{"formula": "a shorted capacitor of polar (Pca21) Hf0.5Zr0.5O2 (111) between Rh(111) electrodes", "case": "6 cation planes thick, ordered alloy, fcc Rh strained to fit the film, abrupt single-domain model, polarization counted from cubic fluorite, with 1/2 O removed and 1/2 N added for each outermost cation at its top interface, polarized toward the top interface, at the interface that the polarization points away from", "xc": "r2SCAN+rVV10", "remark": "not checked against measurements", "areal density of contacts between hafnium in the film and rhodium in the electrode [per nm²]": 15.5, "closest Hf(film)···Rh(electrode) contact [Å]": 2.95, "average Hf(film)–Rh(electrode) contact distance [Å]": 3.39}